{"formula": "U6Fe16Si7", "sg": "Fm-3m", "xc": "r2SCAN meta-GGA", "mass density [g cm⁻³]": 9.93}
{"formula": "scheelite LuNbO4", "xc": "r2SCAN meta-GGA", "remark": "elastically unstable", "mass density [g cm⁻³]": 7.73}
{"formula": "scheelite-type YbPO4", "xc": "r2SCAN meta-GGA", "mass density [g cm⁻³]": 7.07}
{"formula": "Mn3NbO8", "sg": "Cc", "xc": "r²SCAN+U", "mass density [g cm⁻³]": 4.76}